compound, symmetry, case, theory, remark, a_iso(¹¹B) [MHz], ¹¹B anisotropic hyperfine constant b (A∥ = a + 2b) [MHz]
h-BN, P63/mmc, "N on B's site next to a vacancy of B, at the measured lattice, charge -2, spin 1/2, about C1 symmetry, nucleus: B with 3 N at 1.43 to 1.48 Å, 2.39 Å from the atom with the most spin", r2SCAN on HSE06 geometries, in a test radical the isotropic part was over 25% off the all-electron value, 3.34, 5.37